Q: What does HSE06 ΔSCF on r²SCAN geometries give for a Ga atom (neighbours O at 1.85, 1.87, 1.96 and 2.06 Å; H at 1.67 Å; nearest metal Zn at 2.82 Å; 1.67 Å from the defect) at interstitial H (charge -1; as H on metal; nearest metals Ga at 1.7 Å, Ga at 1.8 Å, Ga at 2.5 Å, In at 2.8 Å and Ga at 3.2 Å) in a-InGaZnO₄ obtained at a quenching rate of 270 K ps⁻¹ (remark: not checked against measurements; a learned potential made the glass; usually not the lowest form at this charge; includes a lasting rearrangement of the glass; without the cell's charged background, about 0.2 eV higher per unit of positive charge)?
A: The core-level Ga 2p binding-energy shift (relative to its element's mean in the defect-free film) is -0.64 eV.